Simulation summary

[HSE06 + spin-orbit coupling] BaCu2SiTe4 in #23: undoped thermopower S at room temperature with relaxation time inversely proportional to the DOS = -446 uV/K, undoped thermopower S at 600 K with relaxation time inversely proportional to the DOS = -250 uV/K, undoped thermopower S at 900 K with relaxation time inversely proportional to the DOS = -188 uV/K
[r2SCAN meta-GGA] β1-K2ThF6, at 300 K: median velocity of phonons carrying heat along the worst-conducting direction = 1.6 km/s, median phonon scattering time for heat-carrying modes in the direction of poorest heat conduction = 5.9 ps
[r2SCAN meta-GGA] CaTiSi2O7 in #5: total (electronic + ionic) dielectric constant = 16.4
[r2SCAN meta-GGA] Y5Ni2Bi in I4/mcm: zero-point lattice expansion ΔV/V = 0.33 % of volume, volume V at room temperature = 25.40 Å³/atom, density at room temperature = 6.30 g/cm³, static bulk modulus = 61 GPa, bulk modulus B at 0 K = 60 GPa, bulk modulus B at room temperature = 58 GPa
[r2SCAN meta-GGA] thiospinel MnSc2S4, at 300 K: phonon frequency at 50% of cumulative κ_lat (grain size 100 nm) = 69 cm^-1, phonon frequency at 90% of cumulative κ_lat (grain size 100 nm) = 190 cm^-1
[r2SCAN+rVV10] KGdGeS4 in #4: vibrational Helmholtz energy A_vib at 50 K = 35 meV per atom, vibrational Helmholtz energy A_vib at 100 K = 31 meV per atom, vibrational Helmholtz energy A_vib at 200 K = 12 meV per atom, vibrational Helmholtz energy A_vib at 298 K = -17 meV per atom, vibrational Helmholtz energy A_vib at 600 K = -148 meV per atom, vibrational Helmholtz energy A_vib at 1000 K = -381 meV per atom
[r2SCAN meta-GGA] hafnium titanium palladium antimonide Hf2TiPd4Sb4 in #121 (remark: without LO-TO splitting): ω_max(Γ) = 232 cm^-1
[r2SCAN meta-GGA] intermetallic FeGa in #166: root mean square atomic displacement (Fe, ∥ c, 298 K) = 0.077 Å, √⟨u_⊥c²⟩ of Fe at 298 K = 0.077 Å, root mean square atomic displacement (Ga, ∥ c, 298 K) = 0.090 Å, √⟨u_⊥c²⟩ of Ga at 298 K = 0.091 Å
[r2SCAN+U] FeAsO4 in #2, at 300 K: phonon frequency at 50% of cumulative κ_lat (grain size 100 nm) = 73 cm^-1, phonon frequency at 90% of cumulative κ_lat (grain size 100 nm) = 202 cm^-1
[r2SCAN+U+rVV10] chromium rhodium bromide CrRhBr6 in #5, at 600 K: lattice thermal conductivity κ_L in the a direction = 2.8 W/(m K), lattice thermal conductivity along the b axis = 2.7 W/(m K), κ_L,c = 0.70 W/(m K)
[r2SCAN meta-GGA] cerium manganese nitride Ce2MnN3 in #71: rms vibrational amplitude of cerium along a single axis at T = 298 K = 0.058 Å, rms vibrational amplitude of manganese along a single axis at T = 298 K = 0.059 Å, rms vibrational amplitude of nitrogen along a single axis at T = 298 K = 0.076 Å
[r2SCAN meta-GGA] zirconium ruthenium antimonide ZrRuSb in #216: TCR at room temperature = 0.36 % per K, 77 K resistivity = 11 μΩ-cm, ρ_wire (8 nm, 300 K, best of three axes) = 75 μΩ-cm, current-weighted electron mean free path at room temperature = 1.8 nm, Drude lifetime τ_D at room temperature = 4.6 fs, κ_el at room temperature from the Wiedemann–Franz relation = 12 W/(m K)